When an In atom (bonded to 6 O; 3.84 Å from the defect) at an O vacancy holding one H (charge -1; as H on metal; the missing O was bonded to 1 In and 2 Ga; nearest metals In at 1.5 Å, Ga at 2.1 Å, Ga at 2.1 Å, In at 3.2 Å and Ga at 3.4 Å) in indium gallium oxide (amorphous, 2 In per 1 Ga) is calculated with LAK on r²SCAN geometries (remark: such values missed their lab check, which had only other elements; a learned potential made the glass; the structure isn't a minimum in HSE06; it may ionize in a larger cell; metals trap two of the electrons, and in HSE06 such forms are almost never as stable as charge +1), the ¹¹⁵In C_Q is 332 MHz. We ran r²SCAN ΔSCF on r²SCAN+rVV10 geometries on a C atom (in C6H17HfN3; bonded to 2 H, N and Hf) of the adsorbed product of the step O-Hf(NMe2)3* + O → O-Hf(NMe2)2(NMeCH2)* + OH (earlier: Hf(NMe2)4 binds at O-H and loses NMe2 as HNMe2) on hydroxylated (-111) face of monoclinic-phase HfO$_{2}$ bearing 2.3 terminal and 2.3 bridging OH groups per square nanometer (coverage = 0.76/nm2) (remark: not checked against measurements; the product may have lower forms; less sure, as electrons probably drifted into a level that the hole pulls down; about the mean of a spin-split line) and found that its C 1s binding-energy shift relative to gas-phase Hf(NMe2)4 (C bonded to 3 H and N), averaged over 8 atoms of this kind is -1.28 eV and its ΔBE_final(C 1s) vs. gas-phase TDMAHf, C with 3 H and N neighbours, mean over 8 such atoms is -1.98 eV. When the band of the bend of SiH bonded to three Si (4 modes per cell) at the reacting site after the step SiH2Cl2(g) → SiH2Cl* + Cl* (at two bonded surface atoms (bare Si and bare Si)) on otherwise H-covered Si(110) (1.3 nm² cell) is calculated with PBEsol (remark: not checked against measurements; the product may have lower forms), the out-of-plane IR intensity per cell is 1.9 km/mol. We ran r²SCAN with a full core hole on an O atom (neighbours In at 2.14 Å (which has 6 O), In at 2.20 Å (6 O), In at 2.20 Å (5 O), In at 2.24 Å (6 O)) in amorphous In-Ga-Zn-O (In:Ga:Zn = 3:1:1) (undefected host, quenched structure no. 6, broadening width 1 eV, energies corrected to reproduce the experimental peak in ZnO) (remark: not checked against measurements; a learned potential made the glass) and found that its O K-edge XAS peak cross-section (1st of 3 peaks) is 1.31 Mb, its O K-edge absorption cross section at the 2nd of 3 peaks is 0.56 Mb and its O K-edge absorption cross section at the 3rd of 3 peaks is 1.02 Mb. We ran r2SCAN on Cu on C's site in 3C-SiC (space group F-43m) (charge +2, 1 unpaired electron) (remark: rough, as its electronic state depends on the k-points) and found that its distance of the copper atom from its nominal lattice position is 0.18 Å. We ran transition-state theory on PBEsol on the Co monomer on Ta(110) with a quarter of the first-layer atoms replaced by Mn (remark: not checked against measurements; the adatom is partly embedded, or the surface buckles under it; functionals disagree on its spin; the clean slab's structure differs between functionals; the added element's arrangement is assumed) and found that its jump rate per path along the easiest diffusion direction at 25 °C is 1.7e-06 s⁻¹, its jump rate per path along the easiest diffusion direction at 100 °C is 0.0091 s⁻¹, its jump rate per path along the easiest diffusion direction at 250 °C is 160 s⁻¹ and its jump rate per path along the easiest diffusion direction at 400 °C is 35000 s⁻¹. When the reaction H2Se(g) → SeH* + H* (dissociative adsorption; SeH goes to the Ga atom and H to the P atom) at two bonded surface atoms (bare Ga and bare P) on pristine GaP(110) (simulation box cross-sectional area: 1.25 nm2) is calculated with r²SCAN+rVV10 (remark: charges from the smooth valence density), the total Bader charge of the incoming gas-phase atoms at the transition state is -0.13 e and the Bader charge summed over the atoms from the gas phase, adsorbed products is -0.81 e. We ran r²SCAN ΔSCF on r²SCAN+rVV10 geometries on a C atom (bonded to H, N and C; one of 2 alike) of intact adsorbed pyridine on bare β-Ga2O3(010) (coverage 0.73 per nm²) (remark: not checked against measurements; the surface is metastable, as it has a lower form) and found that its C 1s core-level shift relative to the C bonded to H, N and C in gas-phase pyridine is 0.82 eV, its initial-state part of the C 1s shift (relative to C bonded to H, N and C in gaseous pyridine) is 2.14 eV and its final-state (screening) part of the C 1s shift (relative to C bonded to H, N and C in gaseous pyridine) is -1.32 eV. We ran HSE06 on r²SCAN geometries on an O atom (bonded to 1 In and 2 Ga; 3.01 Å from the defect) at an O vacancy (charge 0; the missing O was bonded to 1 In and 2 Ga; nearest metals Ga at 1.5 Å, Ga at 1.7 Å, In at 2.2 Å, Ga at 3.5 Å and Ga at 3.6 Å) in indium gallium oxide (amorphous, 1 In per 5 Ga) (remark: such values missed their lab check; a learned potential made the glass) and found that its ¹⁷O quadrupolar coupling constant C_Q is 4.15 MHz. We ran r2SCAN on Cu$_{2}$LaSi$_{2}$ (space group I4/mmm, no. 139) (remark: not checked against measurements) and found that its PDOS_La-s(E$_{F}$)/ΣPDOS(E$_{F}$) is 3 %, its La d contribution to the projected density of states at the Fermi level is 27 %, its lanthanum f character at the Fermi level (normalized to the summed PDOS) is 5 %, its PDOS_Cu-s(E$_{F}$)/ΣPDOS(E$_{F}$) is 1 %, its Cu p-orbital share of the PDOS at E$_{F}$ is 5 % and its Cu d contribution to the projected density of states at the Fermi level is 15 %. When an Y substitutional on Hf paired with an O monovacancy in zircon-type hafnium orthosilicate (lowest-energy configuration for each charge state) is calculated with DD-r²SCAN (remark: not checked against measurements), the minimum principal component of the elastic dipole tensor, charge state -1, Fermi level at the valence band maximum (positive for expansion) is 3.3 eV, the intermediate principal value of the elastic dipole tensor (positive = expansive) for charge state -1, Fermi level at the VBM is 9.1 eV and the largest eigenvalue of the defect force-dipole tensor at charge -1, with the Fermi level at the valence band edge (positive when the defect expands the lattice) is 9.6 eV. When an extra Cl atom in amorphous TiSi (mean over cells, without zero-point energy) is calculated with PBEsol on rescaled r²SCAN geometries (remark: not checked against measurements; a site's energy may be too low, if the glass itself settled; a most stable site has a host atom moved to another place, and a lower one may have been missed; one hop may have a higher saddle; a saddle's energy may be too low, if the glass itself settled; an unconverged hop may be higher; for H in metallic glasses such barriers are mostly above the measured ones; a learned potential made the glass), the activation energy for diffusion is 2.71 eV. When the reaction O-SiH2(SiH3)* + H2O → O-SiH2(OH)* + SiH4 (co-reactant's ligand exchange; following O-H* + Si3H8 → O-SiH2(SiH3)* + SiH4; the grafted Si is bonded to one O of the surface) on α-cristobalite SiO2(101) with 4.9 single silanols per nm² (1.63 nm² cell) is calculated with r²SCAN+rVV10, the TS bond length of the new H-Si bond is 2.34 Å, the TS bond length of the new Si-O bond is 1.77 Å, the TS bond length of the scissile O-H bond is 1.01 Å, the Si-Si distance at the transition state (a bond that the reaction breaks) is 2.91 Å and the lower bound on the imaginary barrier frequency ω‡ is 278 cm⁻¹. We ran ωB97M-V/SMD//B3LYP-D4 on the cleavage of the Si–Sn bond by aqueous HF$_{2}$⁻ in the SiH$_{2}$(OH)-SnH$_{3}$ cluster model of SiGeSn (explicit solvation by 3 further H2O, 1 mol dm⁻³ etchant, by an associative mechanism) (remark: this method missed its lab check) and found that its ΔG(TS5) vs. separated reactants (2 H transfers, 25 °C) is 6.3 kJ mol⁻¹ and its ΔG$_{PC}$ relative to isolated reactants (T = 25 °C) is -92.9 kJ mol⁻¹. We ran ωB97M-V//ωB97X-D3(BJ) on the gas-phase reaction MoCp2 + cyclo[NHSiH2NHSiH2] → MoH(cyclo[NSiH2NHSiH2])Cp2 (second reactant: a molecular model of a silazane ring of two Si; surface modeled: silicon nitride) (remark: not checked against measurements; a structure keeps a stray imaginary mode) and found that its enthalpy of the singlet transition state relative to the separated reactants at 298 K is 42.7 kJ mol⁻¹. When YCoSi2 (space group Cmcm) is calculated with r2SCAN (remark: not checked against measurements), the (ρ₀λ)_a, constant mean free path is 11.2 ×10⁻¹⁶ Ω m², the ρλ along the b axis at constant λ is 32.8 ×10⁻¹⁶ Ω m², the ρλ along the c axis at constant λ is 8.61 ×10⁻¹⁶ Ω m² and the direction-averaged ρ₀λ product (constant mean free path approximation) is 12.7 ×10⁻¹⁶ Ω m². When Si-Ge bond oxidation in an aqueous medium with Br$_{2}$ as the oxidizing agent (SiGe represented by a SiH$_{2}$(GeH$_{3}$)-GeH$_{3}$ cluster) (one-step oxidation pathway at c$_{etchant}$ = 1 M, model with 3 additional explicit H₂O) is calculated with LC-ωPBE-D3(BJ)/SMD//B3LYP-D4 (remark: this method missed its lab check; ωB97M-V's barriers for Ge and SiGe are far above those from measured etch rates), the Gibbs energy of activation at 25 °C taken as the largest increase from the reactants or any preceding minimum is 116.9 kJ mol⁻¹ and the log₁₀(k$_{TST}$/s⁻¹) per bond (25 °C, [etchant] = 1 M) is -7.7. We ran HSE06 ΔSCF on r²SCAN geometries on a Zn atom (neighbours O at 1.82, 1.84 and 1.97 Å; nearest metal Zn at 2.75 Å; 2.13 Å from the defect) at an O vacancy (charge +2; the missing O was bonded to 2 Ga and 2 Zn; nearest metals Zn at 2.1 Å, Ga at 2.5 Å, Ga at 2.6 Å, Ga at 2.6 Å and Zn at 2.7 Å) in gallium zinc oxide (amorphous, 1 Ga per 2 Zn) (remark: not checked against measurements; a learned potential made the glass; without the cell's charged background, about 0.2 eV higher per unit of positive charge) and found that its Zn 2p BE shift vs. mean Zn BE of the defect-free film is 0.12 eV. We ran harmonic transition-state theory on optB88-vdW//rev-vdW-DF2 on the reaction Al(CH3CH(CH2)CH3)3* → Al(CH3CH(CH2)CH3)2* + CH3CH(CH2)CH3* on Al/Ni-terminated NiAl(110) precovered with 1.2 iPr-amd per nm² (1.64 nm² cell, iPr-amd: N,N'-diisopropylacetamidinate) (remark: the same calculation in rev-vdW-DF2 missed its lab check on clean surfaces' barriers; it may split as it lands; getting through the layer probably has a higher barrier; may be too fast, as any rise to the separated fragments isn't counted) and found that its log10(k$_{1}$/s⁻¹), forward step, T = 200 °C is 7.3, its log10(k$_{1}$/s⁻¹), forward step, T = 300 °C is 7.7 and its log10(k$_{1}$/s⁻¹), forward step, T = 400 °C is 8.1. We ran rev-vdW-DF2 on the band of the bend of CH bonded to two C and Rh (mixed with the C-C stretch of CH bonded to two C and Rh; the highest in wavenumber of 6 such; 2 modes per cell) at the reacting site after the step RuCp2 → Ru(C5H5)* + C5H5* on bare Rh(111) (1.0 nm² cell) (remark: not checked against measurements; the product may have lower forms) and found that its out-of-plane IR intensity per cell is 0.0 km/mol. When a Hf substitutional on Al paired with an Y substitutional on Al in alpha-aluminium oxide (space group R-3c, no. 167) (lowest-energy configuration for each charge state) is calculated with HSE06 (remark: not checked against measurements), the ΔE$_{form}$ at ε$_{vol}$ = -1.5% (hydrostatic), q = -1, E$_{F}$ at VBM is 700 meV, the ΔE$_{form}$ at ε$_{vol}$ = +1.5% (hydrostatic), q = -1, E$_{F}$ at VBM is -688 meV, the strain-induced shift in formation energy under -2% in-plane biaxial strain on (001), q = -1, E$_{F}$ = E$_{VBM}$ is 1421 meV, the strain-induced shift in formation energy under +2% in-plane biaxial strain on (001), q = -1, E$_{F}$ = E$_{VBM}$ is -1579 meV, the change in defect formation energy at -1% strain under uniaxial stress along [100] for charge state -1, most favorable orientation, Fermi level at the VBM is 200 meV and the change in defect formation energy at +1% strain under uniaxial stress along [100] for charge state -1, most favorable orientation, Fermi level at the VBM is -327 meV. When the ligand redistribution Ir(CH$_{3}$)$_{3}$F$_{3}$(g) + Al(CH$_{3}$)$_{3}$(g) → Ir(CH$_{3}$)$_{4}$F$_{2}$(g) + Al(CH$_{3}$)$_{2}$F(g) is calculated with PBE0-D3(BJ)//ωB97X-D3(BJ) (remark: not checked against measurements; part of the path wasn't followed, so the barrier may be higher; strong spin-orbit coupling is left out), the transition-state enthalpy at 298 K (relative to the separated reactants, doublet path) is -67.8 kJ/mol. When the reaction AlH(CH3)2* → AlH(CH3)* + CH3* on Al-terminated Al3Ta(110) precovered with 3.6 N(CH3)2 per nm² (1.4 nm² cell) is calculated with optB88-vdW//rev-vdW-DF2 (remark: the same calculation in rev-vdW-DF2 missed its lab check on clean surfaces' barriers; the layer rearranges into a higher form than its reference, and a lower one may exist; any barrier to entering the layer is left out; only an estimate, as no saddle converged), the transition-state energy relative to the gas-phase reactant is -0.83 eV. When an additional phosphorus atom in the amorphous Ta$_{50}$Si$_{20}$N$_{30}$ matrix (initial guess: largest voids, structure relaxed, mean across sites) is calculated with RPBE on r²SCAN geometries (remark: the same calculation in r2SCAN missed its lab check; a learned potential made the glass; the glass settled further at some sites; single hops understate the barrier to diffusion), the smallest single-jump activation barrier is 1.22 eV and the solution energy at the transition state of the lowest-barrier hop (bulk P reference) is 1.31 eV.